DFT results

[DFT-r2SCAN] La2Mg4PtAg in Amm2, (100) surface, ending in LaAg over Mg and, on the other side, ending in Mg over Mg and LaPt: mean specific surface energy = 1.00 J/m², azimuthally averaged mean surface stress (tensile > 0) = 0.6 N/m
[DFT-r2SCAN] Y4PdPt3 in Pm, (012) surface, ending in PdPt over 2 Y and, on the other side, ending in 2 Pt over 2 Y: mean specific surface energy = 1.15 J/m², azimuthally averaged mean surface stress (tensile > 0) = 1.1 N/m
[DFT-r2SCAN] LaPd2Al2(001) slab in P4/nmm, outermost layer La, subsurface Al and, on the other side, outermost layer Pd, subsurface 2 Al: mean specific surface energy = 1.42 J/m², azimuthally averaged mean surface stress (tensile > 0) = 0.5 N/m
[DFT-r2SCAN] SiO2 (silica) in I-43m, (111) face, outermost layer a half-occupied layer of O, subsurface O and, on the other side, outermost layer a half-occupied layer of O, subsurface Si2O: mean specific surface energy = 1.12 J/m², position of filled surface states above the valence band edge = 3.67 eV, unoccupied surface-state depth (Ec − Ess) = 1.52 eV, azimuthally averaged mean surface stress (tensile > 0) = 0.2 N/m [experiment: SiO2 (phase not stated): mean surface energy 0.307 J/m² (silica)]